Simulation summary

formula; symmetry; case; theory; remark; surface energy σ [J/m²]
InGa2AlO6; R-3; (11-20) surface, 10.3 Å film; PBEsol+D3; doubtful: it includes the strain energy of another functional's geometry; 1.68
Hg5S3Se2; C2; (100) surface, 4.7 Å film; WC; doubtful: it includes the strain energy of another functional's geometry; 0.38
La2Sc2Bi2P; I4/mmm; (100) surface, 9.7 Å film; PBEsol; -; 0.85
TiV3; P4/nmm, #129; (101)-oriented surface, 8.7 Å film; PET-MAD-S 1.6 (machine-learned potential); -; 2.61